Simulation summary

formula & space group & system & experimental value & functional & remark & result \\
\hline
orthorhombic FeMn3Ni12 & Cmmm, #65 & neutral Fe on the Mn site (FeMn) (site 2 of 2), calculated in a cell of 32 atoms & - & r2SCAN+rVV10 & - & density of electronic states g(E) within roughly 0.4 eV on either side of the Fermi level 0.504 states/eV per atom; near-EF spin polarization -36.81 %; M_tot per cell 44.16 μB; largest local magnetic moment (spin contribution) 3.659 μB \\
PaCl4 & I41/amd & (001) surface, 11.2 Å film & - & HSE06 & - & conduction band minimum below the vacuum level 4.03 eV \\
Ca2IrZn6 & P-3m1 & (0001) surface, 6.0 Å film & - & r2SCAN & doubtful & density of electronic states g(E) within roughly 0.2 eV on either side of the Fermi level 0.538 states/eV per atom \\
MoVSe4 & Pmma & - & - & TM & - & density of electronic states g(E) within roughly 0.4 eV on either side of the Fermi level 0.513 states/eV per atom; near-EF spin polarization -15.26 %; largest local magnetic moment (spin contribution) 0.659 μB \\
orthorhombic Hf2MoSi2Ta(110) & Pmc21, #26 & 9.7-Å-thick slab & - & HISS & - & calculated bandgap 0.00 eV \\
Zr6SnBi2 & P-62m & (10-10) surface, 6.7 Å film & - & AM05 & - & density of electronic states g(E) within roughly 0.2 eV on either side of the Fermi level 1.319 states/eV per atom \\
tetragonal BrCl5Cs2Ge & I4mm, #107 & Te on the Br site (TeBr), 1-in-4 replacement & - & HSE06 & - & calculated occupied-unoccupied gap 1.286 eV; M_tot per cell 1 μB; largest local magnetic moment (spin contribution) 0.623 μB \\
rhombohedral Co6Nb6Ta(10-11) & R-3m, #166 & 12.6-Å-thick slab & - & HSE06 & - & calculated bandgap 0.00 eV \\
Ba4BiP & P4/mmm & - & - & r2SCAN & - & lattice parameter a 5.643 angstrom; c-axis length 8.093 angstrom \\
tetragonal NbSi2Ta2 & P4/mbm, #127 & - & - & LDA & - & density of electronic states g(E) within roughly 0.4 eV on either side of the Fermi level 0.567 states/eV per atom \\
monoclinic HgSe3Sn2 & C2/c, #15 & - & - & PBEsol & - & calculated occupied-unoccupied gap 0.176 eV \\
monoclinic ordered MoSe1.5Te0.5 & Pm, #6 & W on the Mo site (WMo) (next to 2 Mo, 5 Se and 1 Te), 1-in-8 replacement & - & r2SCAN+D3(BJ) & - & density of electronic states g(E) within roughly 0.4 eV on either side of the Fermi level 0.245 states/eV per atom \\
orthorhombic BrN3Pb & Pnma, #62 & - & - & r2SCAN+rVV10 & - & ΔEf -0.13 eV atom⁻¹ \\
theta-Al2O3 & C2/m & (100) surface, 22.9 Å film & Al2O3 (phase not stated): electron affinity 1.35 eV & HSE06@PBE & - & conduction band minimum below the vacuum level 1.89 eV \\
monoclinic CaN6Zr5 & C2/m, #12 & - & - & PBEsol & without LO-TO splitting & highest-frequency Γ mode without LO–TO splitting 552 cm⁻¹ \\
orthorhombic Pd4Sr2Zn5 & Fmmm, #69 & neutral Zn vacancy defect (VZn) (site 3 of 3), 33-atom cell, chemical potentials of the pure elements & - & HSE06 & doubtful: it includes the strain energy of another functional's geometry & energy of formation 1.17 eV \\
trigonal Ca2In2S5 & P-3m1, #164 & two-dimensional (2D) nanosheet, 1-layer-thick film & - & mTASK & - & calculated lowest direct bandgap 2.521 eV \\
orthorhombic Ni3Pd3Sn2 & Pmmm, #47 & neutral Ni on the Pd site (NiPd) (next to 4 Ni, 4 Pd and 4 Sn), calculated in a cell of 32 atoms & - & PBEsol & - & density of electronic states g(E) within roughly 0.4 eV on either side of the Fermi level 0.753 states/eV per atom \\
tetragonal MgMoRh2 & P4/mmm, #123 & - & - & HSE06 & - & density of electronic states g(E) within roughly 0.4 eV on either side of the Fermi level 0.519 states/eV per atom \\
Pt4SSe5Te2 & Pm & neutral Te vacancy (site 2 of 2), 24-atom cell & - & OFR2 & - & density of electronic states g(E) within roughly 0.4 eV on either side of the Fermi level 0.332 states/eV per atom \\
monoclinic Au4Cu5Zn & C2/m, #12 & - & - & r2SCAN+SOC & doubtful: it includes the strain energy of another functional's geometry & ΔEf -0.09 eV atom⁻¹ \\
orthorhombic Br3Rb2Tl & Immm, #71 & - & - & PBEsol & - & ΔEf -1.54 eV atom⁻¹ \\
Co2AlGe2 & P-3m1 & neutral Al vacancy, 30-atom cell & - & BEEF-vdW & - & density of electronic states g(E) within roughly 0.4 eV on either side of the Fermi level 0.589 states/eV per atom \\
monoclinic C2Ge5PSi6Sn2 & Cm, #8 & pair in the middle configuration & - & r2SCAN & - & lattice parameter a 22.34 angstrom; unit-cell parameter b 7.677 angstrom; c-axis length 7.710 angstrom; shortest P–P distance 5.009 angstrom \\